Task: estimate the r²SCAN result for gallium-doped Hf$_{0.5}$Zr$_{0.5}$O$_{2}$, antipolar orthorhombic phase (Pbca), 12.5% of cation sites doped, 3.12% of oxygen sites vacant as compensation (epitaxially strained to the (111) plane of the polar phase at -2% biaxial strain, in its own lowest-energy orientation, single Hf$_{14}$Zr$_{14}$Ga$_{4}$O$_{62}$ SQS) (remark: not checked against measurements; the monoclinic phase is strongly distorted).
Answer: total energy minus that of the monoclinic film 35.2 meV per formula unit

Q: What does GGA-PBEsol give for aluminum-doped Hf$_{0.5}$Zr$_{0.5}$O$_{2}$, antipolar orthorhombic phase (Pbca), 12.5% of cation sites doped, 3.12% of oxygen sites vacant as compensation (epitaxially strained to the (111) plane of the polar phase at +2% biaxial strain, in its own lowest-energy orientation, single Hf$_{14}$Zr$_{14}$Al$_{4}$O$_{62}$ SQS) (remark: not checked against measurements)?
A: The total energy minus that of the monoclinic film is 42.0 meV per formula unit.